DFT results

crystal; symmetry; case; functional; remark; result; measured
ScAl2N3; P63mc; -; HSE06 hybrid DFT; -; "theoretical largest energy gap near the Fermi level 4.543 eV; theoretical energy gap between occupied and unoccupied states 4.543 eV"; -
SnSi5; Imm2, #44; -; DFT (PBE); doubtful: it includes the strain energy of another functional's geometry; formation enthalpy 0.08 eV/atom; -
Ti3Pt2NiGe3; I-4m2; (100) surface, 6.2 Å film; DFT (PBE); -; "average nearest-neighbor distance ⟨d_NN⟩ 2.465 angstrom; extent of the slab's atomic coordinates along the surface normal 4.498 angstrom; separation of the closest pair of atoms 2.326 angstrom"; -
YAlN2; R-3m; -; DFT (PBEsol); -; formation enthalpy -1.38 eV/atom; -
NaSi2N3(110) surface; Cmc2_1, #36; 9.5 Å thin film; DFT (PBEsol); -; "average nearest-neighbor distance ⟨d_NN⟩ 1.808 angstrom; extent of the slab's atomic coordinates along the surface normal 8.544 angstrom; separation of the closest pair of atoms 1.649 angstrom"; -
TiMoC; P3m1; (11-20) surface, 7.5 Å film; DFT (PBEsol); -; "average nearest-neighbor distance ⟨d_NN⟩ 2.044 angstrom; extent of the slab's atomic coordinates along the surface normal 5.919 angstrom; separation of the closest pair of atoms 1.985 angstrom"; -
GaIn3AsN3; Pm, #6; -; DFT (PBEsol); -; "calculated density 6.532 g/cm3; average nearest-neighbor distance ⟨d_NN⟩ 2.143 angstrom; a-axis length 8.612 angstrom; cell length b 3.533 angstrom; lattice constant c 8.914 angstrom; interaxial angle β in the conventional cell 95.45 deg"; -
3C-SiC(110) surface; F-43m, #216; slab thickness 7.7 Å, H-passivated; HSE06@PBE; -; theoretical minimum vertical band gap 3.150 eV; bulk SiC (3C, F-43m): smallest direct gap 6.0 eV (298 K)